DFT results

Formula, Space group, Case, Method, Result
Ta2V3Si, P63/mmc, -, "the bands' velocities (r2SCAN, with PBEsol's spin-orbit correction)", plasma energy ħω_p (r2SCAN) 3.23 eV
hexagonal V2ZnC, P6_3/mmc, -, r²SCAN, "plasma energy ħω_p (r2SCAN) 2.23 eV; line resistivity at 8 nm linewidth and 300 K (square cross-section, r2SCAN) 84.6 uOhm cm; r2SCAN electron-phonon resistivity at 77 K in the Ziman approximation 6.60 uOhm cm; electron transport lifetime τtr at room temperature (Drude model, r2SCAN) 17.3 fs; phonon-limited temperature coefficient of resistivity α (r2SCAN, 300 K) 0.405 % per K; resistivity anisotropy ρ_max/ρ_min (r2SCAN) 1.05"
orthorhombic Sr4Pd5PtP6, Immm, -, "the bands' velocities (r2SCAN, with PBEsol's spin-orbit correction)", plasma energy ħω_p (r2SCAN) 2.84 eV
hexagonal Zr5Sb3N, P6_3/mcm, -, r²SCAN, "plasma energy ħω_p (r2SCAN) 2.47 eV; line resistivity at 8 nm linewidth and 300 K (square cross-section, r2SCAN) 88.1 uOhm cm; electron-phonon resistivity at 77 K in the Ziman approximation 21.95 uOhm cm; electron transport lifetime τtr at room temperature (Drude model, r2SCAN) 5.9 fs; phonon-limited temperature coefficient of resistivity α (r2SCAN, 300 K) 0.367 % per K; resistivity anisotropy ρ_max/ρ_min (r2SCAN) 2.74"
rhombohedral AgSn4Se8, R-3m, -, "the bands' velocities (r2SCAN, with PBEsol's spin-orbit correction)", plasma energy ħω_p (r2SCAN) 2.56 eV
monoclinic Zr6Co2N, P2_1/c, -, r²SCAN, "plasma energy ħω_p (r2SCAN) 1.72 eV; line resistivity at 8 nm linewidth and 300 K (square cross-section, r2SCAN) 202.6 uOhm cm; r2SCAN electron-phonon resistivity at 77 K in the Ziman approximation 32.12 uOhm cm; electron transport lifetime τtr at room temperature (Drude model, r2SCAN) 8.3 fs; temperature coefficient of resistivity (TCR) due to electron-phonon scattering at room temperature 0.360 % per K; resistivity anisotropy ρ_max/ρ_min (r2SCAN) 1.37"
ScNi2Si2, I4/mmm, -, r²SCAN, "plasma energy ħω_p (r2SCAN) 5.12 eV; line resistivity at 8 nm linewidth and 300 K (square cross-section, r2SCAN) 17.8 uOhm cm; r2SCAN electron-phonon resistivity at 77 K in the Ziman approximation 1.99 uOhm cm; electron transport lifetime τtr at room temperature (Drude model, r2SCAN) 11.6 fs; phonon-limited temperature coefficient of resistivity α (r2SCAN, 300 K) 0.387 % per K; resistivity anisotropy ρ_max/ρ_min (r2SCAN) 1.88"
orthorhombic BaAg2Zn3, Cmcm, -, r²SCAN, "plasma energy ħω_p (r2SCAN) 4.35 eV; line resistivity at 8 nm linewidth and 300 K (square cross-section, r2SCAN) 50.6 uOhm cm; r2SCAN electron-phonon resistivity at 77 K in the Ziman approximation 8.03 uOhm cm; Drude relaxation time at room temperature 6.97 fs; phonon-limited temperature coefficient of resistivity α (r2SCAN, 300 K) 0.343 % per K; resistivity anisotropy ρ_max/ρ_min (r2SCAN) 1.20"
tetragonal Zr4CuGe, I422, -, r²SCAN, "plasma energy ħω_p (r2SCAN) 3.02 eV; line resistivity at 8 nm linewidth and 300 K (square cross-section, r2SCAN) 75.0 uOhm cm; r2SCAN electron-phonon resistivity at 77 K in the Ziman approximation 17.10 uOhm cm; electron transport lifetime τtr at room temperature (Drude model, r2SCAN) 5.4 fs; phonon-limited temperature coefficient of resistivity α (r2SCAN, 300 K) 0.355 % per K; resistivity anisotropy ρ_max/ρ_min (r2SCAN) 2.03"
monoclinic RhPd3Bi8, P2/m, -, r²SCAN, "plasma energy ħω_p (r2SCAN) 4.61 eV; line resistivity at 8 nm linewidth and 300 K (square cross-section, r2SCAN) 36.1 uOhm cm; r2SCAN electron-phonon resistivity at 77 K in the Ziman approximation 5.24 uOhm cm; electron transport lifetime τtr at room temperature (Drude model, r2SCAN) 9.5 fs; phonon-limited temperature coefficient of resistivity α (r2SCAN, 300 K) 0.343 % per K; resistivity anisotropy ρ_max/ρ_min (r2SCAN) 1.69"
orthorhombic HfNb2C2, Immm, -, "the bands' velocities (r2SCAN, with PBEsol's spin-orbit correction)", plasma energy ħω_p (r2SCAN) 4.04 eV
tetragonal Sm2InGe2, P4/mbm, -, r²SCAN, "plasma energy ħω_p (r2SCAN) 3.50 eV; line resistivity at 8 nm linewidth and 300 K (square cross-section, r2SCAN) 48.9 uOhm cm; r2SCAN electron-phonon resistivity at 77 K in the Ziman approximation 9.91 uOhm cm; electron transport lifetime τtr at room temperature (Drude model, r2SCAN) 7.8 fs; phonon-limited temperature coefficient of resistivity α (r2SCAN, 300 K) 0.349 % per K; electrical resistivity anisotropy ratio (max/min) 1.83"
monoclinic SrNiPdBi2, P2_1/m, -, r²SCAN, "plasma energy ħω_p (r2SCAN) 3.85 eV; line resistivity at 8 nm linewidth and 300 K (square cross-section, r2SCAN) 45.8 uOhm cm; r2SCAN electron-phonon resistivity at 77 K in the Ziman approximation 7.39 uOhm cm; Drude relaxation time at room temperature 9.62 fs; phonon-limited temperature coefficient of resistivity α (r2SCAN, 300 K) 0.343 % per K; resistivity anisotropy ρ_max/ρ_min (r2SCAN) 2.20"
hexagonal Zr6CoSb2, P-62m, -, "the bands' velocities (r2SCAN, with PBEsol's spin-orbit correction)", plasma energy ħω_p (r2SCAN) 3.19 eV
tetragonal BaAuZn2Ge, I4mm, -, r²SCAN, "plasma energy ħω_p (r2SCAN) 4.88 eV; line resistivity at 8 nm linewidth and 300 K (square cross-section, r2SCAN) 32.9 uOhm cm; r2SCAN electron-phonon resistivity at 77 K in the Ziman approximation 4.93 uOhm cm; Drude relaxation time at room temperature 8.8 fs; phonon-limited temperature coefficient of resistivity α (r2SCAN, 300 K) 0.344 % per K; resistivity anisotropy ρ_max/ρ_min (r2SCAN) 1.32"
NaBa4Cd3, Pmmm, -, r²SCAN, "plasma energy ħω_p (r2SCAN) 3.30 eV; line resistivity at 8 nm linewidth and 300 K (square cross-section, r2SCAN) 63.9 uOhm cm; r2SCAN electron-phonon resistivity at 77 K in the Ziman approximation 12.96 uOhm cm; Drude relaxation time at room temperature 8.1 fs; phonon-limited temperature coefficient of resistivity α (r2SCAN, 300 K) 0.338 % per K; resistivity anisotropy ρ_max/ρ_min (r2SCAN) 1.50"
Zr4Ga2S, C2/m, -, r²SCAN, "plasma energy ħω_p (r2SCAN) 3.47 eV; line resistivity at 8 nm linewidth and 300 K (square cross-section, r2SCAN) 59.6 uOhm cm; r2SCAN electron-phonon resistivity at 77 K in the Ziman approximation 7.39 uOhm cm; electron transport lifetime τtr at room temperature (Drude model, r2SCAN) 8.8 fs; temperature coefficient of resistivity (TCR) due to electron-phonon scattering at room temperature 0.363 % per K; resistivity anisotropy ρ_max/ρ_min (r2SCAN) 1.32"
tetragonal Ca2Cu3AlGe4, P-4m2, -, r²SCAN, "plasma energy ħω_p (r2SCAN) 4.87 eV; line resistivity at 8 nm linewidth and 300 K (square cross-section, r2SCAN) 22.2 uOhm cm; r2SCAN electron-phonon resistivity at 77 K in the Ziman approximation 2.17 uOhm cm; electron transport lifetime τtr at room temperature (Drude model, r2SCAN) 15.7 fs; phonon-limited temperature coefficient of resistivity α (r2SCAN, 300 K) 0.359 % per K; electrical resistivity anisotropy ratio (max/min) 8.86"
rhombohedral Pt3Cd2In2, R-3m, spin-orbit: if heavy, "the bands' velocities (r2SCAN, with PBEsol's spin-orbit correction)", plasma energy ħω_p (r2SCAN) 5.14 eV
ZrNbN, P4/nmm, -, r²SCAN, "plasma energy ħω_p (r2SCAN) 4.86 eV; line resistivity at 8 nm linewidth and 300 K (square cross-section, r2SCAN) 33.3 uOhm cm; r2SCAN electron-phonon resistivity at 77 K in the Ziman approximation 2.54 uOhm cm; electron transport lifetime τtr at room temperature (Drude model, r2SCAN) 8.5 fs; temperature coefficient of resistivity (TCR) due to electron-phonon scattering at room temperature 0.412 % per K; resistivity anisotropy ρ_max/ρ_min (r2SCAN) 1.49"
orthorhombic PdSn4, Ccce, -, "the bands' velocities (r2SCAN, with PBEsol's spin-orbit correction)", plasma energy ħω_p (r2SCAN) 4.31 eV
tetragonal Ti2WGe2, P4/mbm, spin-orbit: if heavy, "the bands' velocities (r2SCAN, with PBEsol's spin-orbit correction)", plasma energy ħω_p (r2SCAN) 2.00 eV
tetragonal TaPd9Sn2, P4/mmm, -, "the bands' velocities (r2SCAN, with PBEsol's spin-orbit correction)", plasma energy ħω_p (r2SCAN) 2.10 eV
orthorhombic HoPtGa, Pnma, -, r²SCAN, "plasma energy ħω_p (r2SCAN) 4.29 eV; line resistivity at 8 nm linewidth and 300 K (square cross-section, r2SCAN) 36.2 uOhm cm; r2SCAN electron-phonon resistivity at 77 K in the Ziman approximation 6.82 uOhm cm; electron transport lifetime τtr at room temperature (Drude model, r2SCAN) 8.0 fs; temperature coefficient of resistivity (TCR) due to electron-phonon scattering at room temperature 0.345 % per K; resistivity anisotropy ρ_max/ρ_min (r2SCAN) 1.92"